Computed values

At the r2SCAN+rVV10 level, a (010)-oriented surface of Cs₂LiAlAs₂ [Cmce] shows a γ_surf of 0.16 J m⁻².

At the r2SCAN meta-GGA level, the (102) surface of Ca3AlGe2 [Pnma] shows a γ_surf of 0.75 J m⁻².

According to r2SCAN meta-GGA, a (112)-oriented surface of Ni₆RuZn [P4/mmm] has a γ_surf of 2.06 J m⁻².

At the r2SCAN meta-GGA level, the (0001) surface of Cu6Te2Se [P-3m1] shows a γ_surf of 0.05 J m⁻².

According to r2SCAN meta-GGA, the (130) surface of Zr3GeN [Cmcm] has a γ_surf of 1.62 J m⁻².

At the r2SCAN meta-GGA level, the (101) surface of NaBiS2 [I41/amd] shows a γ_surf of 0.32 J m⁻².

At the r2SCAN meta-GGA level, a (100)-oriented surface of LiTa₃Os₄ [I4/mmm] shows a γ_surf of 3.11 J m⁻².

According to r2SCAN+rVV10, the (001) surface of Hg2Cd2TeSe3 [P-4m2] (remark: may be polar) has a γ_surf of 1.24 J m⁻².

At the r2SCAN meta-GGA level, a (111)-oriented surface of Ta₂NbW₆Os [P4/mmm] shows a γ_surf of 3.38 J m⁻².

According to r2SCAN meta-GGA, a (141)-oriented surface of CaLaCuGaO₅ [Cm] (remark: may be polar) has a γ_surf of 1.18 J m⁻².

At the r2SCAN meta-GGA level, the (112) surface of Ca7PbCu8O16 [P4/mmm] shows a γ_surf of 1.22 J m⁻².

At the r2SCAN+rVV10 level, a (20-23)-oriented surface of hexagonal close-packed Xe shows a γ_surf of 0.07 J m⁻².